{"formula": "Hg2GeSiBi4", "sg": "I-4, No. 82", "xc": "r2SCAN", "formation energy [eV/atom]": 0.2}